Simulation summary

LDA on rescaled PBEsol geometries run on cobalt metal [Fm-3m], (1 0 0) face, no reconstruction (remark: not checked against measurements) finished: work function φ = 5.10 eV; vs measured: Co (fcc, Fm-3m): work function = 5 eV